First-principles data

compound & symmetry & theory & unscreened plasma energy of the conduction electrons [eV] & minimum principal-axis bare plasma energy ħω_p,min [eV] & lowest plasmon energy ħω_pl [eV] & total solar absorptance of an opaque surface [%] & visible transmittance T_vis at a film thickness of 10 nm [%] & hyperbolic bandwidth [eV] \\
\hline
Rh2MgLa2 & Immm, #71 & r²SCAN & 3.79 & 3.61 & 9.45 & 46 & 27 & 0.00 \\